Computed values

- m-phase HfO2(001) on an amorphous SiO2 layer, Hf atom (bonded to 6 O at 1.94 to 2.20 Å; 2.1 Å from the defect's centre; 1.2 Å into the monoclinic HfO2 from the interface) at an O vacancy with added 2 H (charge +4; 1.6 Å into the monoclinic HfO2 from the interface) in a stack: PBEsol ΔSCF on HSE06 geometries (remark: atoms' shifts narrowly missed their lab check; one small model of the interface; the passivant doesn't stay bonded at the defect; a final state kept from drawing electrons into an empty level; the frozen core made Hf's shifts 21% too large in test molecules) core-level Hf 4f binding-energy shift (relative to the same atom without the defect) 1.49 eV, initial-state part of the Hf 4f shift (relative to the same atom without the defect) 1.51 eV, final-state (screening) part of the Hf 4f shift (relative to the same atom without the defect) -0.02 eV